Calculated properties

Calculations on the band of the symmetric C-H stretch of CH2 bonded to C and three Mo (one mode per cell) at the reacting site before the step Et* + H* → C2H6 (earlier: C2H6 dissociates at a bond to H) on bare Mo(110) surface (in-plane cell area of 1.1 nm²) with GGA-PBEsol (remark: such values missed their lab check in r2SCAN+rVV10) yield a harmonic wavenumber of 2517 cm-1.
Calculations on an O atom (bonded to 2 Ga and 2 Zn; 2.85 Å from the defect) at an O vacancy (charge 0; the missing O was bonded to 2 Ga and 1 Zn; nearest metals Ga at 1.5 Å, Ga at 1.6 Å, Zn at 2.4 Å, Zn at 3.1 Å and Ga at 3.2 Å) in amorphous GaZnO_x (Ga/Zn = 2/1) with r²SCAN (remark: such values missed their lab check; a learned potential made the glass) yield a quadrupole coupling C_Q of ¹⁷O of -2.87 MHz and a field-gradient asymmetry η of 0.81.
Calculations on cleavage fracture on a (111) plane decorated with S_Cu substitutional defects in cubic Cu (copper) (Fm-3m, cubic) (S coverage 9.04 atoms nm⁻² or 1 per 2 primitive 1×1 cells, no net cell charge, cleavage through a 2.06 Å interlayer gap) with PBEsol on rescaled r2SCAN geometries (remark: not checked against measurements) yield a relaxed work of separation (both faces together) of 1.476 J/m².
With PBE0-D3(BJ) on r2SCAN+rVV10 geometries, we obtain for the reaction Si-O + HF → Si-F + H-O of one molecule with one Si-O bond in La2Si2O7 (amorphous) (at a single typical bond 1.61 Å long, where the attacked silicon has 4 Si–O bonds and the leaving oxygen has 1 O–Si and 3 O–La bonds, the reacting one at 94°, 96° and 145° to the others) (remark: a learned potential made the glass) a theoretical gap of the cell at Γ (before the molecule comes) of 6.96 eV and a theoretical gap of the cell at Γ (with the molecule beside it, before it reacts) of 7.02 eV.
Calculations on Al(N(CH3)2)2(Cp)* → Al(N(CH3)2)2* + (Cp)* on the Al/Rh-terminated RhAl(110) surface with harmonic transition-state theory on r2SCAN+rVV10//rev-vdW-DF2 (remark: the same calculation in rev-vdW-DF2 missed its lab check on barriers; an adsorbate's ring lies on the surface, and has nearly left its metal; an earlier saddle may be higher) yield a log10 of the forward rate constant in s⁻¹ (200 °C) of 12.8, a log10 of the forward rate constant in s⁻¹ (300 °C) of 13.1 and a log10 of the forward rate constant in s⁻¹ (400 °C) of 13.1.
With r2SCAN ΔSCF on r2SCAN+rVV10 geometries, we obtain for a surface O atom (bonded to 3 Cu, and to Ga of the adsorbate; 0.3 Å below the adsorbate-free surface's top heavy atom) beside reacted GaMe3 (split into C2H6Ga (on O) and CH3O (with O from the slab, with no bond to the surface)) on clean (111) surface of Cu2O (surface concentration Γ = 0.81 nm⁻²) (remark: its lab check passed, but had no case like this; another termination may be more stable; the surface is metastable, as it has a lower form; includes a rearrangement of the slab; other products may be lower) a core-level O 1s binding energy (from the vacuum level of the adsorbate-free surface, calibrated to one measured line) of 535.74 eV, a core-level O 1s binding-energy shift (relative to the substrate's own line) of 0.01 eV, an initial-state part of the O 1s shift (relative to the substrate's own line) of -0.23 eV and a final-state (screening) part of the O 1s shift (relative to the substrate's own line) of 0.24 eV.
With harmonic transition-state theory on r2SCAN+rVV10//rev-vdW-DF2, we obtain for the reaction TaCl5* + H* → TaCl4* + HCl* on Si-terminated TaSi2(10-12) precovered with 13.8 H per nm² (1.53 nm² cell) (remark: the same calculation in rev-vdW-DF2 missed its lab check on clean surfaces' barriers; the surface itself rearranges; the layer rearranges into a higher form than its reference, and a lower one may exist; the barrier may be too low, as DFT didn't follow the whole path; DFT didn't follow the whole path; may be too fast, as any rise to the separated fragments isn't counted) a log10 of the forward rate constant in s⁻¹ (200 °C, per site at unit coverages) of -7.1, a log10 of the forward rate constant in s⁻¹ (300 °C, per site at unit coverages) of -3.5 and a log10 of the forward rate constant in s⁻¹ (400 °C, per site at unit coverages) of -1.0.
With transition-state theory on r2SCAN+rVV10, we obtain for a single Mg adatom at a B-type step on Mg(0001) (remark: this method missed its lab check on barriers; only a scale, as the barrier is under 3 kT) a rate per path of hopping on the terrace (25 °C) of 1e+12 s⁻¹, a rate per path of hopping on the terrace (100 °C) of 1.1e+12 s⁻¹, a rate per path of hopping on the terrace (250 °C) of 1.3e+12 s⁻¹ and a rate per path of hopping on the terrace (400 °C) of 1.3e+12 s⁻¹.
Calculations on a Zn atom (neighbours O at 1.94, 1.96 and 1.97 Å; H at 1.64 Å; nearest metal Zn at 2.89 Å; 1.64 Å from the defect) at an O vacancy holding one H (charge -1; as H on metal; the missing O was bonded to 2 In and 2 Zn; nearest metals In at 1.6 Å, In at 2.0 Å, Zn at 2.1 Å, Zn at 3.2 Å and Zn at 3.5 Å) in amorphous oxide with a metal composition of In:Ga:Zn = 5:1:3 with r²SCAN (remark: such values missed their lab check; a learned potential made the glass; metals trap two of the electrons, and in HSE06 such forms are almost never as stable as charge +1) yield a quadrupole coupling C_Q of ⁶⁷Zn of 10.4 MHz and a field-gradient asymmetry η of 0.24.
With a mean-field microkinetic model on optB88-vdW//rev-vdW-DF2 (worse than guessing on published processes), we obtain for thermal ALD of TiSi2 on Si/Ti-terminated C54-TiSi2(131) (axes a < b < c) from Ti(CH3)2Cp2, then SiH4, then H2 (doses: 10 Pa for 2 s then 100 Pa for 10 s then 100 Pa for 10 s, with 5 s purges) (remark: this model missed its lab check; the model has no sink for the precursor's carbon, so any that stays limits growth; saturation is unsure, as dense layers rebuild the surface; no growth of TiSi2, with solid SiC favoured; that may be false, as this functional puts deposition too far uphill) a net Si growth per cycle (100 °C) of 0.00 atoms/nm², a net Ti growth per cycle (100 °C) of 0.00 atoms/nm², a net Si growth per cycle (200 °C) of 0.00 atoms/nm², a net Ti growth per cycle (200 °C) of 0.00 atoms/nm², a net Si growth per cycle (300 °C) of 0.10 atoms/nm² and a net Ti growth per cycle (300 °C) of 0.052 atoms/nm².
Calculations on randomly distributed F_Ni substitutional defects in trigonal Ni2Al3 (P-3m1, trigonal) (6.0 defects per 100 lattice sites, i.e. 15% of the Ni sublattice, static lattice, directionally averaged) with LDA + Kubo-Greenwood on PBEsol geometries (remark: many defects may have changed form on relaxing) yield a residual resistivity of 113 μΩ cm and a residual resistivity per defect concentration of 19 μΩ cm per % of sites.
Calculations on the band of the symmetric C-H stretch of CH3 bonded to Si (3 modes per cell) at the reacting site after the step SiMe3(NMe2) → SiMe3* + NMe2* on clean low-quartz SiO2(0001) terminated by siloxane bridges (in-plane cell area of 1.4 nm²) with rev-vdW-DF2 (remark: the product may have lower forms) yield a mean length of the stretching bonds of 1.103 Å.
Calculations on La on Al's site in AuAl2 (Fm-3m) (rich limits set by the pure elements or spontaneous vacancies, ignoring other compounds) with RPBE on r2SCAN geometries (remark: not checked against measurements) yield a solution energy (Au-rich, La from bulk La) of 0.95 eV and a solution energy (Al-rich, La from bulk La) of 1.58 eV.
With PBEsol ΔSCF on r2SCAN+rVV10 geometries, we obtain for a C atom (in CO; bonded to O, and to 3 Pt of the surface) of the adsorbed product of the step CCTBA → CO* + C11H10Co2O5* (CCTBA dissociates at its Co-C bond) on pristine Pt(111) (surface concentration Γ = 0.94 nm⁻²) (remark: not checked against measurements; the program warned about the relaxation's electronic state; the product may have lower forms) a core-level C 1s binding-energy shift (relative to C bonded to O and Co in gaseous CCTBA, a mean over 6 such atoms, after adding the adsorbate-free surface's work function) of -1.54 eV.
Calculations on the GeH3⁻ + GeCl3 fragmentation channel in DEA to gaseous Ge(GeH3)Cl3 with CCSD(T)//ωB97X-D3(BJ) (remark: not checked against measurements) yield a thermochemical threshold energy at 0 K of 1.34 eV.
Calculations on a substrate-free HfO2 film with a thickness of 6 cation layers, cut parallel to the (001) plane of the polar Pca21 crystal (bulk P ∥ c, 2 H2O/face taken up in a 26 Å² cell, P+ and P− faces as cut) with one-shot HSE06 on r2SCAN+rVV10 orbitals and geometries (remark: not checked against measurements; the lowest empty level may be a vacuum state; the film left that phase as it relaxed, and what it became depends on the search; sensitive to the arrangement of H; the k-mesh can miss a band edge) yield an electron affinity (polarization's positive face) of 0.63 eV, an electron affinity (polarization's negative face) of 1.08 eV and a theoretical band gap (counting any surface states) of 5.00 eV.
With HSE06-D3(BJ)//r2SCAN+rVV10, we obtain for the etch step *NH + HF(g) → F (held as an anion, near the surface but with no covalent bond to it) + *NH-H (HF splitting its H-F bond) on AlN(10-10) with each topmost Al capped by one NH2 and each topmost N by one H (simulation cell of 0.93 nm²) a theoretical gap of the thin slab with its surface states (before the step) of 4.91 eV, a highest occupied level of the slab (before the step, relative to vacuum) of -5.93 eV and a lowest unoccupied level of the slab (before the step, relative to vacuum) of -1.01 eV.
Calculations on a C_O-Ti_Zr pair in monoclinic zirconium oxide (P21/c, monoclinic) (charge +4, at a 3-fold site of O, C1 symmetry, local vibrational mode: the 2nd highest of 2, mainly a stretch of O-C) with PBEsol at r2SCAN's lattice (remark: its lab check passed, but had no case like this; the structure may be metastable in r2SCAN) yield a harmonic wavenumber of 1276 cm-1.
With r2SCAN+rVV10 with HSE06 band edges, we obtain for Zr on Al's site in GaAlSb2 (P-4m2) (an ordered alloy, in the growth that favours it most, with chemical potentials relative to the elements of -1.65 eV for Zr and -0.26 eV for Al) (remark: not checked against measurements) a formation energy with Fermi level at valence band top (charge +1) of 1.98 eV, a formation energy with Fermi level at valence band top (charge 0) of 2.64 eV, a formation energy with Fermi level at valence band top (charge -1) of 3.83 eV, a formation energy with Fermi level at valence band top (charge -2) of 5.78 eV and a formation energy with Fermi level in mid gap of 2.52 eV.
With G0W0@ωB97X-D3(BJ)//ωB97X-D3(BJ), we obtain for gaseous CHClBr2 (name: dibromochloromethane) (remark: not checked against measurements) a binding energy of occupied level 8 (counted from the highest, with levels of like energy grouped) of 21.0 eV, a binding energy of occupied level 9 (counted from the highest, with levels of like energy grouped) of 25.3 eV and a binding energy of occupied level 10 (counted from the highest, with levels of like energy grouped) of 28.1 eV.
Calculations on an excess Rb atom dissolved in porous OSG (SiCOH) at two methyl groups per three Si (ground-state site in each structural model, averaged over models) with PBEsol on r2SCAN geometries (remark: not checked against measurements; the glass is a bond-switching model; charge or spin leaves the guest in some cells) yield a transition level above valence band (+1/0) of 4.87 eV.
With rev-vdW-DF2, we obtain for Cu(CH3C(O)CHC(CH2)O)(acac) adsorbed on Al/Cu-terminated η2-CuAl(001) (axes b < c < a) (acac: acetylacetonate) a shortest bond from adsorbate Cu to surface Cu of 2.41 Å, a shortest bond from adsorbate Cu to surface Al of 2.45 Å, a shortest bond from adsorbate C to surface Al of 2.14 Å, a shortest bond from adsorbate O to surface Al of 1.81 Å, a longest C-C bond length within the adsorbate of 1.50 Å and a longest C-O bond length within the adsorbate of 1.33 Å.
Calculations on a F_i-H_i pair in GaN (gallium(III) nitride) (overall spin moment 0 μB when the defect charge is +2, 1 μB when it is +1) with HSE (remark: the same atoms are lower as another defect; it has rearranged away from the named sites; one vibration describes it poorly; such barriers missed their lab check, and real ones can be far lower) yield a classical capture barrier from the configuration-coordinate curves (hole capture at charge +1) of 0.64 eV.
With PBE0-D3(BJ)/SMD//B3LYP-D4, we obtain for aqueous Si-Si bond cleavage of SiH(OH)-Si by water with H3PO4 assisting, ten-atom silicon cage capped with H, edge site, as on the (100) face (cluster model) (microsolvated by 3 extra waters, 1 mol/L etchant, direct reaction without forming an adduct, not the most favorable path found) (remark: this method missed its lab check) a Gibbs energy barrier at 25 °C (largest rise from the reactants or any minimum reached first) of 98.3 kJ/mol.
Calculations on a Zn atom (neighbours O at 1.96, 1.99, 1.99 and 2.08 Å; nearest metal Zn at 2.94 Å; 2.26 Å from the defect) at an O vacancy (charge +2; the missing O was bonded to 2 In and 2 Zn; nearest metals In at 2.2 Å, Zn at 2.3 Å, Zn at 2.5 Å, In at 2.7 Å and Zn at 2.9 Å) in amorphous In-Zn oxide (In:Zn = 1:1) with HSE06 on r2SCAN geometries (remark: such values missed their lab check; a learned potential made the glass; includes a lasting rearrangement of the glass) yield a quadrupole coupling C_Q of ⁶⁷Zn of 18.4 MHz and a field-gradient asymmetry η of 0.56.
With DLPNO-CCSD(T)/CBS//B3LYP-D4 plus ωB97M-V/SMD solvation, we obtain for joint attack of aqueous HF and H3O⁺ on cluster-modeled low-k organosilicate (Si(CH3)(OH)2-OSiH3) with Si-O bond rupture (reactants plus 3 explicit H2O, preformed etchant complex conc. 1 M, associative mechanism) (remark: this method missed its lab check) a Gibbs energy of the reactant complex relative to the separated reactants (25 °C) of 26.0 kJ/mol.
Calculations on a single Bi adatom on Ru(10-10) with transition-state theory on RPBE with PBEsol's prefactor (remark: the same calculation in r2SCAN+rVV10 missed its lab check on barriers; the program warned about an electronic state; the slab's magnetism may be an artefact) yield a rate per path of hopping in the second easiest direction (25 °C) of 0.00022 s⁻¹, a rate per path of hopping in the second easiest direction (100 °C) of 0.33 s⁻¹, a rate per path of hopping in the second easiest direction (250 °C) of 1400 s⁻¹ and a rate per path of hopping in the second easiest direction (400 °C) of 140000 s⁻¹.
Calculations on V_O with added S near the a-Al2O3/a-InGaZnO4 interface (0.7 Å from interface 2 on the amorphous InGaZnO4 side) with HSE (remark: one site in one model; a lower structure may be missing; the passivant doesn't stay bonded at the defect; includes a wider rearrangement of the stack; an unsure charge correction; its depth differs with its charge; not checked against measurements) yield a binding energy (positive if bound) relative to a free S atom (Fermi level at the VBM of amorphous InGaZnO4) of 12.53 eV and a binding energy (positive if bound) relative to a free S atom (Fermi level at mid-gap of amorphous InGaZnO4) of 7.28 eV.
With r2SCAN+rVV10//rev-vdW-DF2, we obtain for atomic Cl adsorbed on Si-terminated tetragonal MoSi2(112) precovered with 3.6 (Cp) per nm² (in-plane cell area 1.65 nm²) (remark: the same calculation in rev-vdW-DF2 missed its lab check on clean surfaces; the search may have missed a lower arrangement of the layer) an adsorption energy (negative if bound) of -3.48 eV.
Calculations on polar o-ZrO2 with 6.25% of the cations replaced by Ce (Zr30Ce2O64 SQS (one configuration), (001) film strained biaxially by +2%, collective polarization reversal, anions crossing the cation planes, Pbcm-mediated) with r2SCAN+rVV10 yield a mean travel of the anions relative to the cations of 0.756 Å and an effective charge of an anion over its travel of -2.09 e.
Calculations on diffusion of interstitial He in tetragonal Ti2N (dititanium nitride) (P42/mnm, tetragonal) with r2SCAN+rVV10 on rescaled r2SCAN geometries (remark: not checked against measurements; in at least one functional the barrier is too small to resolve) yield a migration barrier for diffusion along [001] (without zero-point energy) of 0.03 eV and a migration barrier for diffusion along [001] (with zero-point energy from r2SCAN) of 0.02 eV.
Calculations on the band of the symmetric Si-Cl stretch of Cl bonded to Si (mixed with the motion of the slab's own bonds; one mode per cell) at the reacting site after the step O-H* + SiCl4 → O-SiCl3* + HCl on hydroxylated α-Al2O3(0001) surface with 15.3 bridging OH groups per nm² (in-plane cell area of 1.4 nm²) with r2SCAN+rVV10 (remark: the product may have lower forms; less sure, as it couples to atoms that were held) yield a share of the named motion in the band of 56 %.